Computed values

Formula  Case  Method  Remark  Tr(ε_static)/3  Through-thickness static relative permittivity  Static dielectric tensor component ε_aa  Static dielectric constant along b  Static dielectric constant along c
perovskite SrTiO3 with 4 Ba for Sr in 8 formula units  one quasi-random cell, (001) film clamped to the lattice of LaNiO3, space group P42mc, pseudocubic axes a ≤ b, single domain at 0 K and fixed strain  DFT (LDA)  the same calculation in r2SCAN+rVV10 missed its lab check; functionals give different forms of the perovskite cell; for one orientation of the dopants; the cell is polar, so this may be a frozen ferroelectric's response; omits the quantum motion that keeps real SrTiO3 non-polar  36.3  21.1  43.9  43.9  21.1